DFT results

- CaK2H3F in Immm, No. 71, +1% biaxial strain in the (001) plane, other dimensions held: r2SCAN lowest optical phonon frequency at Γ (imaginary shown as negative) 66.52 cm^-1
- AlCu3Ba2 in Cm, No. 8: PET-MAD-S 1.6 (machine-learned potential) lowest optical phonon frequency at Γ (imaginary shown as negative) 52.49 cm^-1